DFT results

HSE06 gives a Cd substitutional on Al in AlN (charge +1, spin 1, about C1 symmetry, nucleus: N with 3 Al at 1.89 to 1.92 Å and 1 Cd at 2.20 Å, with the most spin, mean of 2 alike) a smallest-magnitude principal value of the ¹⁴N hyperfine tensor of -5.70 MHz, a ¹⁴N principal hyperfine coupling constant (middle by magnitude) of -6.64 MHz, an A(¹⁴N) principal value (largest in magnitude) of 32.8 MHz and a core-polarization contribution to the ¹⁴N isotropic hyperfine coupling constant of -13.4 MHz.

HSE06 predicts that a Mg substitutional on Si neighboring a Si-on-N antisite defect in beta-Si3N4 (charge 0, spin 1/2, on the N site with 3 Si at a mean 1.73 Å, about Cs symmetry, nucleus: N with 3 Si at 1.72 to 1.77 Å, 4.57 Å from the atom with the most spin) has a smallest-magnitude principal value of the ¹⁴N hyperfine tensor of 34.8 MHz, a ¹⁴N principal hyperfine coupling constant (middle by magnitude) of 35.2 MHz, an A(¹⁴N) principal value (largest in magnitude) of 47.5 MHz and a core-polarization contribution to the ¹⁴N isotropic hyperfine coupling constant of -3.49 MHz.

HSE06 predicts that a B substitutional on Si neighboring a B substitutional on Si in sinoite (Si2N2O) (charge -1, spin 1/2, about C1 symmetry, nucleus: N with 2 B at 1.68 to 1.69 Å and 1 Si at 1.79 Å, with the most spin) has a smallest-magnitude principal value of the ¹⁴N hyperfine tensor of -5.64 MHz, a ¹⁴N principal hyperfine coupling constant (middle by magnitude) of -5.80 MHz, an A(¹⁴N) principal value (largest in magnitude) of 116 MHz and a core-polarization contribution to the ¹⁴N isotropic hyperfine coupling constant of -40.9 MHz.